| formula | space group | system | theory | result |
|---|---|---|---|---|
| Ti5In | Cmmm | - | MS-PBEl | volume 18 A^3/atom |
| monoclinic C5H8N4O4 | Cc | under 4 GPa pressure | r2SCAN+D3(BJ) | dilatation ΔV/V -12.51 % |